Calculated properties

[r²SCAN] Hf3 S4 (Cmmm, no. 65): 5d orbital population per Hf atom (occupied states) = 3.1, 3p orbital population per S atom (occupied states) = 4.5, mean energy of the filled sulfur 3p states measured from the Fermi level = -5.55 eV
[r2SCAN+rVV10] Ba6 Br3 Ir1 P2 (C2/m, no. 12): 4p orbital population per Br atom (occupied states) = 5.8, bromine 4p band centre (filled states only, valence band top at zero) = -4.01 eV
[r2SCAN+rVV10] Ge1 Sc1 Se5 Sr2 (Cmc2_1, no. 36): 3d orbital population per Sc atom (occupied states) = 1.6, 4s orbital population per Ge atom (occupied states) = 1.5, mean energy of the filled germanium 4s states measured from the Fermi level = -9.29 eV, 4p orbital population per Ge atom (occupied states) = 2.2, 4p orbital population per Se atom (occupied states) = 4.9, mean energy of the filled selenium 4p states measured from the Fermi level = -3.57 eV
[r²SCAN] In4 Pd3 Ru1 (P4/mmm, no. 123): 4d orbital population per Ru atom (occupied states) = 7.6, mean energy of the filled ruthenium 4d states measured from the Fermi level = -1.81 eV, 4d orbital population per Pd atom (occupied states) = 9.4, mean energy of the filled palladium 4d states measured from the Fermi level = -3.34 eV, 5s orbital population per In atom (occupied states) = 1.0, mean energy of the filled indium 5s states measured from the Fermi level = -6.80 eV
[r²SCAN] B1 Pt6 (C2/c, no. 15): 5d orbital population per Pt atom (occupied states) = 9.0, mean energy of the filled platinum 5d states measured from the Fermi level = -3.25 eV, 2p orbital population per B atom (occupied states) = 2.4, mean energy of the filled boron 2p states measured from the Fermi level = -6.06 eV
[r2SCAN+U] Ba1 Mn1 O7 P2 (P2_1/c, no. 14): 5p orbital population per Ba atom (occupied states) = 5.9, barium 5p band centre (filled states only, valence band top at zero) = -11.04 eV, 3d orbital population per Mn atom (occupied states) = 5.2, manganese 3d band centre (filled states only, valence band top at zero) = -2.16 eV, 3p orbital population per P atom (occupied states) = 1.1, phosphorus 3p band centre (filled states only, valence band top at zero) = -6.17 eV
[r²SCAN] Sr2NiRh3Sn4 (P-4m2): 5p orbital population per Sn atom (occupied states) = 2.9, mean energy of the filled tin 5p states measured from the Fermi level = -2.97 eV
[r2SCAN+rVV10] C11H11NOS2 (P-1, no. 2): 2p orbital population per C atom (occupied states) = 2.7, carbon 2p band centre (filled states only, valence band top at zero) = -5.75 eV, 1s orbital population per H atom (occupied states) = 0.6, hydrogen 1s band centre (filled states only, valence band top at zero) = -6.42 eV, 2p orbital population per O atom (occupied states) = 4.1, oxygen 2p band centre (filled states only, valence band top at zero) = -5.46 eV
[r²SCAN] Ag1 Ba3 Sn1 (P2_1/m, no. 11): 5p orbital population per Ba atom (occupied states) = 6.0, mean energy of the filled barium 5p states measured from the Fermi level = -14.54 eV, 4d orbital population per Ag atom (occupied states) = 9.9, mean energy of the filled silver 4d states measured from the Fermi level = -5.07 eV, 5s orbital population per Sn atom (occupied states) = 1.7, mean energy of the filled tin 5s states measured from the Fermi level = -6.69 eV
[r²SCAN] In4 Pt1 Y1 (Cmcm, no. 63): 4d orbital population per Y atom (occupied states) = 2.0, mean energy of the filled yttrium 4d states measured from the Fermi level = -2.48 eV, 5d orbital population per Pt atom (occupied states) = 9.0, mean energy of the filled platinum 5d states measured from the Fermi level = -3.87 eV, 5s orbital population per In atom (occupied states) = 1.1, mean energy of the filled indium 5s states measured from the Fermi level = -6.02 eV
[r²SCAN] Pd5Au2Ga (I4/mmm): 4p orbital population per Ga atom (occupied states) = 2.0, mean energy of the filled gallium 4p states measured from the Fermi level = -3.83 eV
[r²SCAN] PdPt2Ga6 (P-3m1): 4d orbital population per Pd atom (occupied states) = 9.2, mean energy of the filled palladium 4d states measured from the Fermi level = -3.92 eV, 5d orbital population per Pt atom (occupied states) = 8.9, mean energy of the filled platinum 5d states measured from the Fermi level = -4.04 eV, 4s orbital population per Ga atom (occupied states) = 1.1, mean energy of the filled gallium 4s states measured from the Fermi level = -6.75 eV
[r²SCAN] Ge1 Rh7 (Fm-3m, no. 225): 4d orbital population per Rh atom (occupied states) = 8.2, mean energy of the filled rhodium 4d states measured from the Fermi level = -2.97 eV, 4s orbital population per Ge atom (occupied states) = 1.4, mean energy of the filled germanium 4s states measured from the Fermi level = -9.58 eV, 4p orbital population per Ge atom (occupied states) = 2.7, mean energy of the filled germanium 4p states measured from the Fermi level = -4.72 eV
[r²SCAN] Sc2Zr5Al (Amm2): 3d orbital population per Sc atom (occupied states) = 1.8, mean energy of the filled scandium 3d states measured from the Fermi level = -1.10 eV, 4d orbital population per Zr atom (occupied states) = 3.1, mean energy of the filled zirconium 4d states measured from the Fermi level = -1.21 eV, 3p orbital population per Al atom (occupied states) = 2.5, mean energy of the filled aluminum 3p states measured from the Fermi level = -2.01 eV
[r²SCAN] ZnGeTeO6 (P-31c): 3d orbital population per Zn atom (occupied states) = 10, zinc 3d band centre (filled states only, valence band top at zero) = -3.83 eV, 4s orbital population per Ge atom (occupied states) = 0.6, germanium 4s band centre (filled states only, valence band top at zero) = -7.56 eV, 4p orbital population per Ge atom (occupied states) = 0.9, germanium 4p band centre (filled states only, valence band top at zero) = -4.49 eV
[r²SCAN] Zr2NbPt (P4/mmm): 4d orbital population per Zr atom (occupied states) = 3.0, mean energy of the filled zirconium 4d states measured from the Fermi level = -2.00 eV, 4d orbital population per Nb atom (occupied states) = 4.4, mean energy of the filled niobium 4d states measured from the Fermi level = -1.34 eV, 5d orbital population per Pt atom (occupied states) = 8.9, mean energy of the filled platinum 5d states measured from the Fermi level = -3.94 eV
[r²SCAN] O15 P3 Re1 Si2 (P-1, no. 2): 2p orbital population per O atom (occupied states) = 5.0, oxygen 2p band centre (filled states only, valence band top at zero) = -3.22 eV
[r²SCAN] Y4Ni2InSn4 (C2/m): 5p orbital population per In atom (occupied states) = 2.2, mean energy of the filled indium 5p states measured from the Fermi level = -2.81 eV, 5s orbital population per Sn atom (occupied states) = 1.3, mean energy of the filled tin 5s states measured from the Fermi level = -7.90 eV, 5p orbital population per Sn atom (occupied states) = 3.0, mean energy of the filled tin 5p states measured from the Fermi level = -2.79 eV
[r2SCAN+U] Ba1 Co1 Np1 O6 (P312, no. 149): 5f orbital population per Np atom (occupied states) = 3.5, neptunium 5f band centre (filled states only, valence band top at zero) = -2.35 eV, 2p orbital population per O atom (occupied states) = 4.7, oxygen 2p band centre (filled states only, valence band top at zero) = -2.79 eV
[r²SCAN] PrAl2Si2 (P-3m1): 5d orbital population per Pr atom (occupied states) = 2.3, mean energy of the filled praseodymium 5d states measured from the Fermi level = -2.77 eV, 3p orbital population per Al atom (occupied states) = 1.9, mean energy of the filled aluminum 3p states measured from the Fermi level = -4.75 eV, 3p orbital population per Si atom (occupied states) = 3.1, mean energy of the filled silicon 3p states measured from the Fermi level = -3.32 eV
[r2SCAN+rVV10] CsCuZrTe2S (Cmcm): 5s orbital population per Te atom (occupied states) = 1.8, tellurium 5s band centre (filled states only, valence band top at zero) = -11.38 eV, 5p orbital population per Te atom (occupied states) = 4.7, tellurium 5p band centre (filled states only, valence band top at zero) = -2.76 eV, 3p orbital population per S atom (occupied states) = 4.9, sulfur 3p band centre (filled states only, valence band top at zero) = -3.84 eV
[r²SCAN] KCr3Se3 (P63/m): 3p orbital population per K atom (occupied states) = 6.0, potassium 3p band centre (filled states only, valence band top at zero) = -14.34 eV, 3d orbital population per Cr atom (occupied states) = 4.9, chromium 3d band centre (filled states only, valence band top at zero) = -1.64 eV, 4p orbital population per Se atom (occupied states) = 4.8, selenium 4p band centre (filled states only, valence band top at zero) = -3.17 eV
[r²SCAN] Mo2 W1 (Cmmm, no. 65): 5d orbital population per W atom (occupied states) = 4.8, mean energy of the filled tungsten 5d states measured from the Fermi level = -3.09 eV, 4d orbital population per Mo atom (occupied states) = 5.2, mean energy of the filled molybdenum 4d states measured from the Fermi level = -3.02 eV
[r2SCAN+U] Ba1 Cu2 O4 Sr1 (Amm2, no. 38): 5p orbital population per Ba atom (occupied states) = 5.8, barium 5p band centre (filled states only, valence band top at zero) = -10.99 eV, 3d orbital population per Cu atom (occupied states) = 9.3, copper 3d band centre (filled states only, valence band top at zero) = -3.92 eV, 2p orbital population per O atom (occupied states) = 5.3, oxygen 2p band centre (filled states only, valence band top at zero) = -2.46 eV